crystal & space group & theory & remark & energy of mixing from Nb2Te and Nb2S in the P4/nmm structure [meV/atom] \\
\hline
Nb$_{4}$TeS & Imma & rev-vdW-DF2 & doubtful: it includes the strain energy of another functional's geometry & -12.41 \\